Computed values

Within DFT-LDA, a (100)-oriented Ta2NbGe2 surface (space group P4/mbm, no. 127) (3.4-Å-thick slab) is found to have a density of states within about 0.2 eV of the Fermi level of 1.103 states/eV per atom.
The (110) surface of BaSr2Zn (space group P4mm) (11.4 Å film) was studied in r2SCAN+SOC, where its work function equals 2.57 eV.
Within DFT (PBEsol), dilithium peroxide (space group P-6m2, no. 187) is found to have a shear modulus (Hill average) of 35.11 GPa, a Young's modulus (Hill average) of 91.40 GPa, an elastic constant C11 of 167.2 GPa, an elastic constant C12 of 65.50 GPa, an elastic constant C13 of -5.73 GPa and an elastic constant C33 of 248.5 GPa.
Within EAM (force field), a (001)-oriented NiAu2 surface (space group C2/m, no. 12) (13.4-Å-thick slab) is found to have a surface energy of 1.12 J/m².
a (100)-oriented Rb2BaSn2Se4 surface (space group C2/m, no. 12) (8.1-Å-thick slab) was studied in TASK, where its electron affinity equals 2.38 eV.
Within DFT (PBEsol), neutral V_P (site 1 of 2) in Ga5AlP2As4 (space group P3m1, no. 156) (cell size N_atoms = 36) (remark: doubtful) is found to have a net spin moment of the cell of 0.250 μB and a largest spin moment on one atom of 0.022 μB.
Within PET-OMat-S (machine-learned potential), a (110)-oriented vanadium(IV) oxide surface (space group Cmcm, no. 63) (14.0-Å-thick slab) is found to have a surface energy of 1.26 J/m².
famatinite Cu3SbS4 was studied in DFT (r2SCAN), where its lattice constant a equals 5.371 Å and its lattice constant c equals 10.74 Å. As measured, it has a = 5.384, c = 10.77 Å (famatinite, tetragonal).
Within vdW-DF2, the (110) surface of Pb5S3Se2 (space group I4/mmm) (12.0 Å film) is found to have an electron affinity of 3.46 eV.
Within DFT (r2SCAN), Sc14Hf14Ir19Pd2 (space group P1) (far pair) is found to have a shortest distance between the two Pd atoms of 5.537 Å.
Pd_Rh in MgRh2Pt (space group P4/mmm, no. 123) (site fraction 1/16) was studied in r2SCAN+SOC (remark: doubtful: it includes the strain energy of another functional's geometry), where its substitution energy equals -0.23 eV.
La3Ir3Ga2 (space group P21/m) was studied in vdW-DF-C09, where its density of states within about 0.4 eV of the Fermi level equals 0.653 states/eV per atom.
Within DFT (PBEsol), a (110)-oriented Ba2MgAu surface (space group P4/mmm, no. 123) (11.4-Å-thick slab) is found to have a computed band gap of 0.00 eV.
Within DFT (r2SCAN), Sr3CoC3N3 (space group P63/m) is found to have a volume of 17.6 Å³ per atom.
Sn_S in cooperite (platinous sulfide) (site fraction 1/16) was studied in DFT (PBEsol) (remark: doubtful: the moment doesn't fit the electron count, so bands are partly filled on this k-mesh), where its net spin moment of the cell equals 0.838 μB and its largest spin moment on one atom equals 0.066 μB.
Within hybrid DFT (HSE06), AgTl3Te2 (space group P21/c) is found to have a computed widest gap near the Fermi level of 1.056 eV and a computed gap between filled and empty levels of 1.056 eV.
Within hybrid DFT (HSE06), the (001) surface of NaSO2 (space group P2/c) (11.5 Å film) is found to have a computed band gap of 0.00 eV.
Within DFT (PBEsol), Cd_Zn (12-fold site) in YPd4Zn8 (space group C2/m, no. 12) (site fraction 1/16) is found to have a substitution energy of 0.44 eV.
Neutral V_Li (site 3 of 3) in Li2TaO3 (space group C2/m, no. 12) (cell size N_atoms = 36) was studied in TM, where its net spin moment of the cell equals 0.982 μB and its largest spin moment on one atom equals 0.162 μB.
Within hybrid DFT (HSE06), a (110)-oriented Co2PtNi2Al5 surface (space group P4/mmm, no. 123) (6.0-Å-thick slab) is found to have a density of states within about 0.2 eV of the Fermi level of 0.395 states/eV per atom.
Within hybrid DFT (HSE06), calcium titanium sulfide (space group I4/mcm, no. 140) is found to have a volume of 20.0 Å³ per atom.
Within r2SCAN+rVV10, a (11-20)-oriented NiAs-type cobalt monoantimonide surface (9.6-Å-thick slab) is found to have a work function of 4.89 eV.
A 2D form of Ga2SeS (space group P2/m, no. 10) (2-layer slab) was studied in DFT-LDA, where its mean electron effective mass equals 0.18 electron masses.
Within DFT (r2SCAN), In_Zn in Mg5ZnGa2 (space group P63/mmc, no. 194) (site fraction 1/6) is found to have a lattice constant a of 4.634 Å, a lattice constant c of 17.70 Å, a mean distance from the doped site to its 5 nearest neighbours of 2.785 Å and a change in volume per atom of 1.591 %.